{"formula": "monoclinic Sc3PaS6", "sg": "P21/m", "xc": "r²SCAN", "V/N [Å^3/atom]": 20.4}
{"formula": "rhombohedral RbAmPo2", "sg": "R-3m", "xc": "r²SCAN+rVV10", "max. atomic-sphere spin moment m_s [μB]": 6.33}
{"formula": "rhombohedral Ba2ScWO6", "sg": "R-3m", "xc": "r²SCAN+U", "spacing between the uppermost valence band and the next one of like spin [eV]": 2.44}
{"formula": "monoclinic BaSr2Mn2Si4O14", "sg": "C2", "xc": "r²SCAN+U", "number of electrons in occupied 5p states per Ba atom": 5.9, "centroid of the occupied Ba 5p PDOS (E_VBM = 0) [eV]": -10.98, "number of electrons in occupied 3d states per Mn atom": 4.9, "centroid of the occupied Mn 3d PDOS (E_VBM = 0) [eV]": -3.20, "number of electrons in occupied 3p states per Si atom": 0.9, "centroid of the occupied Si 3p PDOS (E_VBM = 0) [eV]": -5.42}